Simulation summary

[r2SCAN+rVV10 with HSE06 band edges] In2O3(100) (Ia-3) with a LaBO3(101) (Pnma) overlayer: valence band offset (film relative to the substrate) = -0.25 eV, conduction band offset (film relative to the substrate) = 3.88 eV
[r2SCAN+rVV10] Cu2ZnGeSe4(001) (I-42m) with a PdCu3(100) (Pm-3m) overlayer: minimum interfacial distance = 2.44 Å, dipole potential step across the interface = 0.39 eV